{"compound": "LiBiTe2", "space_group": "Fdd2", "method": "r2SCAN", "magnetic moment [μB/atom]": 0.0}
{"compound": "Bi2SCl", "space_group": "R-3m", "method": "r²SCAN+rVV10", "magnetic moment [μB/atom]": 0.0}
{"compound": "Li4Zn5Si3", "space_group": "Pmm2", "method": "r²SCAN+rVV10", "magnetic moment [μB/atom]": 0.0}
{"compound": "KIn5S8", "space_group": "C2/m", "method": "r2SCAN", "magnetic moment [μB/atom]": 0.0}
{"compound": "CsNbMoN4", "space_group": "P63", "method": "r2SCAN", "magnetic moment [μB/atom]": 0.0}
{"compound": "MoRu2Be", "space_group": "Fm-3m", "method": "PBE", "magnetic moment [μB/atom]": 0.0}
{"compound": "PtBe2", "space_group": "I4/mmm", "method": "PBE", "magnetic moment [μB/atom]": 0.0}
{"compound": "Rb3BrF2", "space_group": "Immm", "method": "r2SCAN", "magnetic moment [μB/atom]": 0.0}
{"compound": "ZrNb6", "space_group": "I4/mmm", "method": "PBEsol", "magnetic moment [μB/atom]": 0.0}
{"compound": "LaHfSbO6", "space_group": "P312", "method": "HSE06", "magnetic moment [μB/atom]": 0.0}
{"compound": "In3Te4", "space_group": "R-3m", "method": "r²SCAN+rVV10", "magnetic moment [μB/atom]": 0.0}
{"compound": "HfTe3", "space_group": "C2/m", "method": "rev-vdW-DF2", "magnetic moment [μB/atom]": 0.0}
{"compound": "NiGe3P4", "space_group": "I-42m", "method": "r²SCAN+rVV10", "magnetic moment [μB/atom]": 0.0}
{"compound": "Ti2Nb3Ga3", "space_group": "I4/m", "method": "r2SCAN", "magnetic moment [μB/atom]": 0.0}
{"compound": "Mg2Ti4C3O3", "space_group": "Pmma", "method": "r2SCAN", "magnetic moment [μB/atom]": 0.0}
{"compound": "LiMg2Ga2", "space_group": "P4/mbm", "method": "r2SCAN", "magnetic moment [μB/atom]": 0.0}
{"compound": "Au2BrCl", "space_group": "Pmmn", "method": "r²SCAN+rVV10", "magnetic moment [μB/atom]": 0.0}
{"compound": "Zr2Ni3Si4", "space_group": "Cmce", "method": "r2SCAN", "magnetic moment [μB/atom]": 0.0}
{"compound": "SrAl2Si2", "space_group": "I4/mmm", "method": "r2SCAN", "magnetic moment [μB/atom]": 0.0}
{"compound": "MnNiAsP", "space_group": "P3m1", "method": "r2SCAN", "magnetic moment [μB/atom]": 0.0}
{"compound": "K4NbSe4F", "space_group": "P-43m", "method": "r2SCAN", "magnetic moment [μB/atom]": 0.0}
{"compound": "Sr2Mg14Ga3", "space_group": "R-3m", "method": "PBEsol", "magnetic moment [μB/atom]": 0.0}
{"compound": "Rb2PtS2", "space_group": "Immm", "method": "HSE06", "magnetic moment [μB/atom]": 0.0}
{"compound": "K3V5O14", "space_group": "P31m", "method": "r2SCAN", "magnetic moment [μB/atom]": 0.0}
{"compound": "KNH2", "space_group": "P21/m", "method": "r²SCAN+D3", "magnetic moment [μB/atom]": 0.0}
{"compound": "RbZn2AsTe", "space_group": "Pnma", "method": "HSE06", "magnetic moment [μB/atom]": 0.0}
{"compound": "YBiTe", "space_group": "P4/nmm", "method": "PBE", "magnetic moment [μB/atom]": 0.0}
{"compound": "Y3Fe2Ge3", "space_group": "Cmcm", "method": "r2SCAN", "magnetic moment [μB/atom]": 0.0}
{"compound": "Hf2SnN MAX phase", "space_group": "P63/mmc", "method": "PBEsol", "magnetic moment [μB/atom]": 0.0}
{"compound": "RaBe2N2", "space_group": "I4/mcm", "method": "r2SCAN", "magnetic moment [μB/atom]": 0.0}
{"compound": "Li5H", "space_group": "I4/mmm", "method": "r2SCAN", "magnetic moment [μB/atom]": 0.0}
{"compound": "ZrTi3H4", "space_group": "Cmmm", "method": "r2SCAN", "remark": "the magnetic order is undecided", "magnetic moment [μB/atom]": 0.0}